At the ωB97X-D3(BJ) level, gaseous Se(OH)(OtBu) (name: (tert-butoxo)(hydroxo)selenium) shows a Hirshfeld charge on the Se atom of 0.21 e, a Hirshfeld charge on the hydroxo ligand of -0.10 e and a Hirshfeld charge on the tert-butoxo ligand of -0.11 e.

According to ωB97X-D3(BJ), gaseous SeMe(NEt2)⁻ (doublet, in loosely held pieces, anion of: (diethylamido)(methyl)selenium) has a Hirshfeld charge on the Se atom of -0.62 e and a Hirshfeld spin population on the Se atom of 0.03.